First-principles data

We ran DFT (r2SCAN) on BaSr2RhIn (P4/mmm) and found that its real dielectric function ε$_{1}$(633 nm) is -1.1 and its absorptive part ε$_{2}$ of the complex permittivity for 633 nm light is 10.